## isolated Cu adatom on Al(110)
r2SCAN+rVV10 results
remark: this method missed its lab check on barriers; the adatom is metastable, as it's lower once it enters or rearranges the surface
Ea for hopping along the fast-diffusion direction: 0.579 eV
hopping diffusion barrier along the second easiest direction: 1.336 eV
Ea (exchange mechanism, adatom with surface atom): 0.495 eV

## TiF4 + Zn(C2H5)2 → Ti(C2H5)F3 + Zn(C2H5)F (gas-phase ligand exchange)
ωB97M-V//ωB97X-D3(BJ) results
remark: not checked against measurements; the saddle lies below the separated products
ΔH‡(298 K) relative to separated reactants on the singlet surface: 15.7 kJ/mol